Computed values

[r²SCAN+rVV10] tetragonal LaCuSb2 (space group P4/nmm), (001)-oriented surface, top layer 2 Sb, then La: work function = 5.40 eV
[hybrid DFT (HSE06)] HgCd3Te4 (space group P-4m2), La on Hg's site: trap level Et − Ev (+1/0) = 1.11 eV, trap depth Ec − Et (+1/0) = 0.00 eV
[DFT (r2SCAN)] Ni0.75Pd0.25Ge (space group Pnma), random solid solution: E_f = -0.28 eV/atom
[hybrid DFT (HSE06)] beta-carborundum, lanthanum replacing carbon (remark: further charges may be stable): trap level Et − Ev (+3/+2) = 1.04 eV, trap depth Ec − Et (+3/+2) = 1.19 eV, trap level Et − Ev (+2/+1) = 1.73 eV, trap depth Ec − Et (+2/+1) = 0.50 eV